{"compound": "NaHgCl3", "space_group": "Pnma", "method": "r2SCAN+rVV10", "electron mass (along c) [m_e]": 0.53, "electron mass (along b) [m_e]": 0.61, "electron mass (along a) [m_e]": 0.64}
{"compound": "MnRh4ZnGa2", "space_group": "P4/mmm", "method": "r2SCAN meta-GGA", "shear modulus [GPa]": 91.3, "Young's modulus [GPa]": 238, "Poisson ratio": 0.30, "density [g/cm³]": 10.3, "hydrostatic bulk modulus [GPa]": 203, "universal anisotropy index": 0.34}
{"compound": "La2Cu4AlGe3", "space_group": "P-4m2", "method": "r2SCAN meta-GGA", "absorption of a small sphere in water (400 to 700 nm) [μm²/μm³]": 16, "absorption of a small sphere in water (700 to 1350 nm) [μm²/μm³]": 7.7}
{"compound": "LaPN2", "space_group": "C2/c", "method": "r2SCAN meta-GGA", "field gradient Vzz (N) [×10²¹ V/m²]": -3.37, "field gradient's asymmetry (N)": 1, "quadrupole coupling size (N) [MHz]": 1.66, "highest NQR line (N) [MHz]": 1.66}
{"compound": "C14H16O4S", "space_group": "P-1", "method": "r2SCAN+rVV10", "nearest neighbours (C–H) [Å]": 1.09, "nearest neighbours (C–O) [Å]": 1.22, "nearest neighbours (C–C) [Å]": 1.37, "nearest neighbours (C–S) [Å]": 1.73}
{"compound": "NaLi3Pb2O6", "space_group": "C2/m", "method": "r2SCAN meta-GGA", "computed band gap [eV]": 2.03}
{"compound": "manganese hexafluorotitanate (MnTiF6)", "space_group": "R-3", "method": "r2SCAN+U", "magnetic moment [μB/atom]": 0.00}
{"compound": "La5Gd3O12", "space_group": "P1", "method": "r2SCAN meta-GGA", "nearest neighbours (Gd–O) [Å]": 2.28, "nearest neighbours (La–O) [Å]": 2.37}
{"compound": "SrB2Se4", "space_group": "P21/c", "method": "r2SCAN meta-GGA", "volume [Å³/atom]": 22.4}
{"compound": "GdRuO3 perovskite", "method": "r2SCAN meta-GGA", "electrons per atom (filled shells, O 2p)": 4.9, "band centre from the valence band top (filled shells, O 2p) [eV]": -4.76}
{"compound": "Y3Mg2Pd4", "space_group": "C2/m", "method": "r2SCAN meta-GGA", "resistivity times mean free path along worst axis [×10⁻¹⁶ Ω m²]": 34.1}
{"compound": "Nb3Cr", "space_group": "R-3m", "method": "r2SCAN meta-GGA", "nearest neighbours (Nb–Nb) [Å]": 2.76, "nearest neighbours (Nb–Cr) [Å]": 2.77}
{"compound": "BaSrAg5Al5", "space_group": "Amm2", "method": "r2SCAN meta-GGA", "states at the Fermi level [per eV per atom]": 0.35}
{"compound": "La3RhCu2In3", "space_group": "P-62m", "method": "r2SCAN meta-GGA", "plasma frequency [eV]": 3.31, "rms Fermi velocity [×10⁵ m/s]": 3.55, "resistivity times mean free path [×10⁻¹⁶ Ω m²]": 17.0, "lowest plasma frequency [eV]": 3.27, "highest plasma frequency [eV]": 3.40, "resistivity times mean free path along best axis [×10⁻¹⁶ Ω m²]": 14.9}
{"compound": "Ba2NiCoN2", "space_group": "Pmmm", "method": "HSE06 hybrid DFT", "computed band gap [eV]": 0.00}
{"compound": "ScIrPtZn", "space_group": "F-43m", "system": "recoil-free γ-ray resonance absorption by iridium-193", "method": "r2SCAN meta-GGA", "isomer shift against Ir metal (Ir) [mm/s]": -0.20, "quadrupole splitting (Ir) [mm/s]": 0.00}
{"compound": "SnMoF5", "space_group": "C2/c", "method": "r2SCAN+U shifted to the HSE06 gap", "refractive index at long wavelengths": 1.76, "electronic permittivity": 3.08, "refractive index at 589 nm": 1.80, "birefringence at long wavelengths": 0.061, "birefringence at 589 nm": 0.072, "Abbe number": 25}
{"compound": "Na2BiInO4", "space_group": "P2/m", "method": "r2SCAN meta-GGA", "formation energy [eV/atom]": -1.60}
{"compound": "Tl2UF7", "space_group": "C2/c", "method": "r2SCAN+U", "electrons per atom (filled shells, Tl 6s)": 1.9, "band centre from the valence band top (filled shells, Tl 6s) [eV]": -2.11, "electrons per atom (filled shells, Tl 6p)": 0.4, "band centre from the valence band top (filled shells, Tl 6p) [eV]": -3.58, "electrons per atom (filled shells, U 6d)": 1.3, "band centre from the valence band top (filled shells, U 6d) [eV]": -4.69}
{"compound": "MnCoNi14", "space_group": "Amm2", "method": "r2SCAN meta-GGA", "field gradient Vzz (Mn) [×10²¹ V/m²]": 0.44, "field gradient's asymmetry (Mn)": 0.89, "quadrupole coupling size (Mn) [MHz]": 3.51, "highest NQR line (Mn) [MHz]": 0.944, "field gradient Vzz (Co) [×10²¹ V/m²]": -4.74, "field gradient's asymmetry (Co)": 0.38}
{"compound": "ordered Rb3AuBr0.5Cl1.5", "space_group": "C2/m", "method": "r2SCAN+SOC", "valence spin splitting [meV]": 0.00, "valence spin splitting coefficient α [eV Å]": 0.00, "conduction spin splitting [meV]": 0.00, "conduction spin splitting coefficient α [eV Å]": 0.00}
{"compound": "C10H12N2O10Zn2", "space_group": "P21/c", "method": "r2SCAN+rVV10", "hole mass (normal to the ab plane) [m_e]": 1.5, "hole mass (along a) [m_e]": 9.7, "hole mass (along b) [m_e]": 27}
{"compound": "Sr3InP3", "space_group": "Cmce", "method": "r2SCAN+rVV10", "formation energy [eV/atom]": -1.12}
{"compound": "V6PtGa", "space_group": "Pm-3", "method": "r2SCAN meta-GGA", "interband ε2 (3 eV)": 18, "interband ε2 (5 eV)": 9.7}
{"compound": "YRu4P3", "space_group": "P4/mmm", "method": "r2SCAN meta-GGA", "resistivity times mean free path along worst axis [×10⁻¹⁶ Ω m²]": 13.8}
{"compound": "Y3In11", "space_group": "Immm", "method": "r2SCAN meta-GGA", "interband ε2 (0.5 eV)": 122, "interband ε2 (0.75 eV)": 75, "interband ε2 (1 eV)": 65, "interband ε2 (1.25 eV)": 47, "interband ε2 (1.5 eV)": 39, "interband ε2 (2 eV)": 28}
{"compound": "HoPd3S4", "space_group": "Pm-3n", "method": "r2SCAN meta-GGA", "remark": "metallic, and in good metals electrons carry most of the heat", "bulk over shear modulus": 4.23, "longitudinal sound speed [km/s]": 4.74, "transverse sound speed [km/s]": 2.01, "mean sound speed [km/s]": 2.27, "Debye temperature [K]": 256, "minimum lattice thermal conductivity [W/(m K)]": 0.70}
{"compound": "C16H12N2NiO5", "space_group": "P-1", "method": "r2SCAN+rVV10", "electron effective mass [m_e]": 5.60}
{"compound": "C2H9FeNO7P2", "space_group": "P-1", "method": "r2SCAN+U+rVV10 shifted to the HSE06 gap", "refractive index at 589 nm (at 39° from c)": 1.65, "refractive index at 589 nm (at 28° from b)": 1.67, "refractive index at 589 nm (at 23° from a)": 1.68}
{"compound": "hafnium pyrophosphate (HfP2O7)", "space_group": "Pnnm", "method": "r2SCAN meta-GGA", "distance to the next valence band [eV]": 0.00}
{"compound": "Ru2In2Ga", "space_group": "P4/mbm", "method": "r2SCAN meta-GGA", "field gradient Vzz (Ru) [×10²¹ V/m²]": 3.49, "field gradient's asymmetry (Ru)": 0.31, "quadrupole coupling size (Ru) [MHz]": 38.8, "highest NQR line (Ru) [MHz]": 11.4, "field gradient Vzz (In) [×10²¹ V/m²]": -15.6, "field gradient's asymmetry (In)": 0.99}
{"compound": "Ti2Co3Zn", "space_group": "P4/mmm", "method": "r2SCAN meta-GGA", "interband ε2 (0.5 eV)": 33, "interband ε2 (0.75 eV)": 25, "interband ε2 (1 eV)": 21, "interband ε2 (1.25 eV)": 22, "interband ε2 (1.5 eV)": 23, "interband ε2 (2 eV)": 23}